First-principles data

## LaMgAgSn2 (I-4m2)
DFT (r2SCAN) results
magnitude of the Mg quadrupole coupling constant: 3.22 MHz
highest Mg NQR frequency: 0.966 MHz
main component V_zz of the EFG tensor at Ag: -2.21 ×10²¹ V/m²
electric field gradient asymmetry η at the silver nucleus: 0.00
main component V_zz of the EFG tensor at Sn: 14.6 ×10²¹ V/m²
electric field gradient asymmetry η at the tin nucleus: 0.57

## LaNb2N4 (Cmcm)
DFT (r2SCAN) results
magnitude of the Nb quadrupole coupling constant: 72.7 MHz
highest Nb NQR frequency: 12.1 MHz

## KNaCuF6 (P312)
DFT (r2SCAN) results
magnitude of the Na quadrupole coupling constant: 2.74 MHz
highest Na NQR frequency: 1.37 MHz
main component V_zz of the EFG tensor at Cu: 14.6 ×10²¹ V/m²
electric field gradient asymmetry η at the copper nucleus: 0.03
magnitude of the Cu quadrupole coupling constant: 77.5 MHz
highest Cu NQR frequency: 38.7 MHz

## Zr4InBiN2 (P-6m2)
DFT (r2SCAN) results
magnitude of the Bi quadrupole coupling constant: 391 MHz
highest Bi NQR frequency: 65.2 MHz
main component V_zz of the EFG tensor at N: -0.22 ×10²¹ V/m²
electric field gradient asymmetry η at the nitrogen nucleus: 0.00
magnitude of the N quadrupole coupling constant: 0.110 MHz
highest N NQR frequency: 0.082 MHz

## AuGeS (Pca2_1)
DFT (r2SCAN) results
magnitude of the S quadrupole coupling constant: 8.29 MHz
highest S NQR frequency: 4.26 MHz

## Ba2Mg2Zn (C2/c)
DFT (r2SCAN) results
magnitude of the Mg quadrupole coupling constant: 3.56 MHz
highest Mg NQR frequency: 0.948 MHz
main component V_zz of the EFG tensor at Zn: -1.76 ×10²¹ V/m²
electric field gradient asymmetry η at the zinc nucleus: 0.23
magnitude of the Zn quadrupole coupling constant: 5.19 MHz
highest Zn NQR frequency: 1.54 MHz

## RbLi6TaO6 (R-3m)
DFT (r2SCAN) results
magnitude of the Li quadrupole coupling constant: 0.229 MHz
highest Li NQR frequency: 0.116 MHz
main component V_zz of the EFG tensor at Ta: 13.1 ×10²¹ V/m²
electric field gradient asymmetry η at the tantalum nucleus: 0.00
magnitude of the Ta quadrupole coupling constant: 1006 MHz
highest Ta NQR frequency: 216 MHz

## Rb2KSbCl6 (P2_1/c)
r2SCAN+rVV10 results
magnitude of the K quadrupole coupling constant: 0.827 MHz
highest K NQR frequency: 0.422 MHz
main component V_zz of the EFG tensor at Sb: 1.02 ×10²¹ V/m²
electric field gradient asymmetry η at the antimony nucleus: 0.71
magnitude of the Sb quadrupole coupling constant: 13.3 MHz
highest Sb NQR frequency: 3.70 MHz